DFT results

rhodium deposition on rhodium (111) via thermal ALD half-cycles of Rh(acac)(1,5-cod) and N2O, doses: 10 Pa for 2 s then 100 Pa for 10 s, with 5 s purges, acac: acetylacetonate, cod: 1,5-cyclooctadiene by a mean-field microkinetic model on r2SCAN+rVV10//rev-vdW-DF2 (worse than guessing on published processes) (remark: this model missed its lab check; the model has no sink for the precursor's carbon, so any that stays limits growth; the slab's lower magnetic state isn't used; no growth of Rh, with solid C favoured; that may be false, as this functional puts deposition too far uphill; not yet steady) → net areal density of Rh atoms added per cycle at 200 °C 0.00 atoms/nm²